GGA-PBE run on A-Gd2O3, uniaxial strain ∥ [11-20]: -3% finished: largest atomic spin magnetic moment = 6.880 μ_B
GGA-PBE run on PbMnTe2 (C2/m) finished: largest atomic spin magnetic moment = 4.188 μ_B
PBE+U run on Cs3Mn2NiF9 (#166) finished: largest atomic spin magnetic moment = 4.660 μ_B
GGA-PBE run on CdFe2O4 (#141), (001) biaxial strain, ε = +2% finished: largest atomic spin magnetic moment = 3.776 μ_B
r²SCAN run on Ba3Ir2MnO9 (#194) finished: largest atomic spin magnetic moment = 4.330 μ_B
r²SCAN run on FeTe, freestanding sheet finished: largest atomic spin magnetic moment = 2.602 μ_B
PBE+U run on LiFeC2O6 (#155) finished: largest atomic spin magnetic moment = 4.223 μ_B
GGA-PBE run on LiNd2AgSb4 (#115) finished: largest atomic spin magnetic moment = 3.008 μ_B
GGA-PBEsol run on TaTi2VO8 (Cm) finished: largest atomic spin magnetic moment = 1.584 μ_B
PBE+U run on Eu9W4Pd (#194) finished: largest atomic spin magnetic moment = 6.910 μ_B
HSEsol run on SbMnO3 (#107) finished: largest atomic spin magnetic moment = 3.586 μ_B
r²SCAN run on MnP-type FeAs (Pnma) finished: largest atomic spin magnetic moment = 1.893 μ_B; vs measured: ordered moment 0.5 μB (MnP type, for Fe, double helix magnetic order)